Calculated properties

Within r2SCAN, As4Cu3La2Ni (P-4m2) is found to have a plasma frequency ω_p of 4.21 eV, an RMS Fermi velocity of 6.63 ×10⁵ m/s, a λ × ρ_0 of 20.8 ×10⁻¹⁶ Ω m², a minimum plasma frequency of 2.07 eV, an ω_p,max of 4.94 eV and a product of resistivity and electron mean free path along the most favourable axis of 15.8 ×10⁻¹⁶ Ω m².
Within r2SCAN, MnRuV (I4mm) is found to have a plasma frequency ω_p of 3.17 eV, an RMS Fermi velocity of 2.24 ×10⁵ m/s, a λ × ρ_0 of 13.1 ×10⁻¹⁶ Ω m², a minimum plasma frequency of 2.30 eV, an ω_p,max of 3.52 eV and a product of resistivity and electron mean free path along the most favourable axis of 10.4 ×10⁻¹⁶ Ω m².
MoFe4Rh (F-43m) was studied in r2SCAN, where its plasma frequency ω_p equals 3.14 eV, its RMS Fermi velocity equals 2.47 ×10⁵ m/s, its λ × ρ_0 equals 13.7 ×10⁻¹⁶ Ω m² and its spin polarisation of the current equals 1 %.
Al2IrPd2PtTi2 (P-4m2) was studied in r2SCAN, where its plasma frequency ω_p equals 3.78 eV, its RMS Fermi velocity equals 3.32 ×10⁵ m/s, its λ × ρ_0 equals 11.9 ×10⁻¹⁶ Ω m², its minimum plasma frequency equals 3.48 eV, its ω_p,max equals 3.91 eV and its product of resistivity and electron mean free path along the most favourable axis equals 11.4 ×10⁻¹⁶ Ω m².
FeRu2Ta3 (Cmmm) was studied in r2SCAN, where its plasma frequency ω_p equals 3.01 eV, its RMS Fermi velocity equals 3.66 ×10⁵ m/s, its λ × ρ_0 equals 21.8 ×10⁻¹⁶ Ω m², its minimum plasma frequency equals 2.75 eV, its ω_p,max equals 3.29 eV and its product of resistivity and electron mean free path along the most favourable axis equals 19.1 ×10⁻¹⁶ Ω m².
Within r2SCAN, V2CoPd (P4/mmm) is found to have a plasma frequency ω_p of 4.38 eV, an RMS Fermi velocity of 3.43 ×10⁵ m/s, a λ × ρ_0 of 9.36 ×10⁻¹⁶ Ω m², a minimum plasma frequency of 4.28 eV, an ω_p,max of 4.44 eV and a product of resistivity and electron mean free path along the most favourable axis of 9.20 ×10⁻¹⁶ Ω m².
Bi3LaMg (Pbcm) was studied in r2SCAN+rVV10, where its plasma frequency ω_p equals 3.40 eV, its RMS Fermi velocity equals 5.23 ×10⁵ m/s, its λ × ρ_0 equals 27.7 ×10⁻¹⁶ Ω m², its minimum plasma frequency equals 1.31 eV, its ω_p,max equals 4.71 eV and its product of resistivity and electron mean free path along the most favourable axis equals 17.7 ×10⁻¹⁶ Ω m².
Within r2SCAN, HfInH (P-6m2) is found to have a plasma frequency ω_p of 5.03 eV, an RMS Fermi velocity of 7.60 ×10⁵ m/s, a λ × ρ_0 of 15.9 ×10⁻¹⁶ Ω m², a minimum plasma frequency of 4.45 eV, an ω_p,max of 5.29 eV and a product of resistivity and electron mean free path along the most favourable axis of 15.2 ×10⁻¹⁶ Ω m².
C2GeNNb4 (P-6m2) was studied in r2SCAN, where its plasma frequency ω_p equals 5.22 eV, its RMS Fermi velocity equals 5.71 ×10⁵ m/s, its λ × ρ_0 equals 10.8 ×10⁻¹⁶ Ω m², its minimum plasma frequency equals 3.70 eV, its ω_p,max equals 5.83 eV and its product of resistivity and electron mean free path along the most favourable axis equals 9.00 ×10⁻¹⁶ Ω m².
Sc2NbMn5B2 (P4/mbm) was studied in r2SCAN, where its plasma frequency ω_p equals 3.15 eV, its RMS Fermi velocity equals 3.11 ×10⁵ m/s, its λ × ρ_0 equals 17.7 ×10⁻¹⁶ Ω m², its minimum plasma frequency equals 1.76 eV, its ω_p,max equals 4.84 eV and its product of resistivity and electron mean free path along the most favourable axis equals 8.03 ×10⁻¹⁶ Ω m².
Within r2SCAN, LaMn2GeP (I4mm) is found to have a plasma frequency ω_p of 1.94 eV, an RMS Fermi velocity of 2.62 ×10⁵ m/s, a λ × ρ_0 of 36.5 ×10⁻¹⁶ Ω m², a minimum plasma frequency of 1.73 eV, an ω_p,max of 2.29 eV and a product of resistivity and electron mean free path along the most favourable axis of 28.3 ×10⁻¹⁶ Ω m².
Sb6Ti6Zr (P6/mmm) was studied in r2SCAN, where its plasma frequency ω_p equals 2.81 eV, its RMS Fermi velocity equals 3.88 ×10⁵ m/s, its λ × ρ_0 equals 26.1 ×10⁻¹⁶ Ω m², its minimum plasma frequency equals 2.71 eV, its ω_p,max equals 2.99 eV and its product of resistivity and electron mean free path along the most favourable axis equals 26.0 ×10⁻¹⁶ Ω m².
Within r2SCAN, Ga2PdY5 (Pbam) is found to have a plasma frequency ω_p of 1.84 eV, an RMS Fermi velocity of 2.39 ×10⁵ m/s, a λ × ρ_0 of 37.0 ×10⁻¹⁶ Ω m², a minimum plasma frequency of 1.27 eV, an ω_p,max of 2.19 eV and a product of resistivity and electron mean free path along the most favourable axis of 28.4 ×10⁻¹⁶ Ω m².
Hg3Zr (Pm-3m) was studied in r2SCAN, where its plasma frequency ω_p equals 4.68 eV, its RMS Fermi velocity equals 4.67 ×10⁵ m/s and its λ × ρ_0 equals 11.7 ×10⁻¹⁶ Ω m².
ZrMoC2 (R-3m) was studied in r2SCAN, where its plasma frequency ω_p equals 4.54 eV, its RMS Fermi velocity equals 5.42 ×10⁵ m/s, its λ × ρ_0 equals 13.4 ×10⁻¹⁶ Ω m², its minimum plasma frequency equals 4.05 eV, its ω_p,max equals 4.76 eV and its product of resistivity and electron mean free path along the most favourable axis equals 12.1 ×10⁻¹⁶ Ω m².
Within r2SCAN, GaMg8Pt2 (C2/m) is found to have a plasma frequency ω_p of 5.00 eV, an RMS Fermi velocity of 7.89 ×10⁵ m/s, a λ × ρ_0 of 16.6 ×10⁻¹⁶ Ω m², a minimum plasma frequency of 4.22 eV, an ω_p,max of 5.38 eV and a product of resistivity and electron mean free path along the most favourable axis of 14.0 ×10⁻¹⁶ Ω m².
CoPd2Sc4 (R-3m) was studied in r2SCAN, where its plasma frequency ω_p equals 3.36 eV, its RMS Fermi velocity equals 4.14 ×10⁵ m/s, its λ × ρ_0 equals 18.7 ×10⁻¹⁶ Ω m², its minimum plasma frequency equals 3.26 eV, its ω_p,max equals 3.41 eV and its product of resistivity and electron mean free path along the most favourable axis equals 18.0 ×10⁻¹⁶ Ω m².
As2Cu4Sr (R-3m) was studied in r2SCAN, where its plasma frequency ω_p equals 2.85 eV, its RMS Fermi velocity equals 5.02 ×10⁵ m/s, its λ × ρ_0 equals 32.6 ×10⁻¹⁶ Ω m², its minimum plasma frequency equals 2.64 eV, its ω_p,max equals 2.96 eV and its product of resistivity and electron mean free path along the most favourable axis equals 30.2 ×10⁻¹⁶ Ω m².
Within r2SCAN, CLa8Pd2Ru (P2/m) is found to have a plasma frequency ω_p of 1.92 eV, an RMS Fermi velocity of 2.23 ×10⁵ m/s, a λ × ρ_0 of 32.7 ×10⁻¹⁶ Ω m², a minimum plasma frequency of 1.45 eV, an ω_p,max of 2.27 eV and a product of resistivity and electron mean free path along the most favourable axis of 24.8 ×10⁻¹⁶ Ω m².
Within r2SCAN, B2Fe7La3 (R-3m) is found to have a plasma frequency ω_p of 1.56 eV, an RMS Fermi velocity of 1.62 ×10⁵ m/s, a λ × ρ_0 of 35.6 ×10⁻¹⁶ Ω m², a minimum plasma frequency of 1.49 eV, an ω_p,max of 1.70 eV and a product of resistivity and electron mean free path along the most favourable axis of 34.1 ×10⁻¹⁶ Ω m².
MnPdZn2 (Fm-3m) was studied in r2SCAN, where its plasma frequency ω_p equals 7.12 eV, its RMS Fermi velocity equals 9.26 ×10⁵ m/s, its λ × ρ_0 equals 9.45 ×10⁻¹⁶ Ω m² and its spin polarisation of the current equals 50 %.
Cu6SiZn5 (Cmmm) was studied in r2SCAN, where its plasma frequency ω_p equals 7.65 eV, its RMS Fermi velocity equals 11.8 ×10⁵ m/s, its λ × ρ_0 equals 10.3 ×10⁻¹⁶ Ω m², its minimum plasma frequency equals 6.99 eV, its ω_p,max equals 8.28 eV and its product of resistivity and electron mean free path along the most favourable axis equals 8.73 ×10⁻¹⁶ Ω m².
Within r2SCAN, AlCaGaZn2 (Imm2) is found to have a plasma frequency ω_p of 5.93 eV, an RMS Fermi velocity of 8.55 ×10⁵ m/s, a λ × ρ_0 of 12.4 ×10⁻¹⁶ Ω m², a minimum plasma frequency of 5.75 eV, an ω_p,max of 6.06 eV and a product of resistivity and electron mean free path along the most favourable axis of 12.3 ×10⁻¹⁶ Ω m².
LaSi3 (Cmcm) was studied in r2SCAN, where its plasma frequency ω_p equals 4.88 eV, its RMS Fermi velocity equals 7.44 ×10⁵ m/s, its λ × ρ_0 equals 16.8 ×10⁻¹⁶ Ω m², its minimum plasma frequency equals 1.82 eV, its ω_p,max equals 6.10 eV and its product of resistivity and electron mean free path along the most favourable axis equals 11.6 ×10⁻¹⁶ Ω m².